Simulation summary

the reaction Mo(PhEt)2* → Mo(cyclo[C(CHCH3)CHCHCHCHCH])(PhEt)* + H* on Mo(110) precovered with 9.1 NH per nm², 1.75 nm² cell, PhEt: ethylbenzene
functional: harmonic transition-state theory on r2SCAN+rVV10//rev-vdW-DF2
remark: the same calculation in rev-vdW-DF2 missed its lab check on clean surfaces' barriers; the program warned about an electronic state; the layer rearranges into a higher form than its reference, and a lower one may exist; may be too fast, as any rise to the separated fragments isn't counted
log10 of the forward rate constant in s⁻¹ (200 °C): 11.3
log10 of the forward rate constant in s⁻¹ (300 °C): 11.5
log10 of the forward rate constant in s⁻¹ (400 °C): 11.6

surface reaction SiH<sub>2</sub>N(C(CH<sub>3</sub>)(NCH<sub>3</sub>))(CH<sub>3</sub>)(ads) → SiHN(C(CH<sub>3</sub>)(NCH<sub>3</sub>))(CH<sub>3</sub>)(ads) + H(ads) on Ru(10-15)
functional: harmonic transition-state theory on optB88-vdW//rev-vdW-DF2
remark: the same calculation in rev-vdW-DF2 missed its lab check on barriers
log10 of the forward rate constant in s⁻¹ (200 °C): 12.9
log10 of the forward rate constant in s⁻¹ (300 °C): 13.1
log10 of the forward rate constant in s⁻¹ (400 °C): 13.1
log10 of the backward rate constant in s⁻¹ (300 °C, per site at unit coverages): 7.8

the reaction Rh(CH2CHCH2)3* + O* → Rh(CH2CHCH2)2(CH2CHCH)* + OH* on Rh(111) precovered with 10.2 O per nm², 1.57 nm² cell
functional: harmonic transition-state theory on optB88-vdW//rev-vdW-DF2
remark: the same calculation in rev-vdW-DF2 missed its lab check on clean surfaces' barriers; may be too fast, as any rise to the separated fragments isn't counted
log10 of the forward rate constant in s⁻¹ (200 °C, per site at unit coverages): -3.0
log10 of the forward rate constant in s⁻¹ (300 °C, per site at unit coverages): -0.2
log10 of the forward rate constant in s⁻¹ (400 °C, per site at unit coverages): 1.8